Calculated properties

rhombohedral AgHSZn in R$\bar{3}$m, no. 166 was studied in PET-MAD-S 1.6 (machine-learned potential), where its wavenumber of the lowest-lying optical phonon at the Brillouin zone centre (negative if imaginary) equals -94.02 cm-1.